formula & space group & case & theory & remark & result \\
\hline
Ir2CaC2 & #70 & - & r2SCAN+SOC & - & DOS within ~0.2 eV of EF 0.415 states/eV per atom \\
ordered Al0.5Ga0.5P0.5As0.25Sb0.25 & #25 & - & SCAN & doubtful & reciprocal of the direction-averaged inverse hole effective mass 0.332 mₑ \\
ordered In0.375Ga0.625P0.25As0.75 & #160 & under biaxial strain of +1.6% in the (0001) plane & CAM-B3LYP & - & calculated lowest direct bandgap 2.809 eV; energy relative to the unstrained structure 6.125 meV atom⁻¹; mean biaxial stress (tension positive) 2.471 GPa \\
CuPt4Al5 & P4/m & - & HSE06 & - & calculated bandgap energy 0.0 eV \\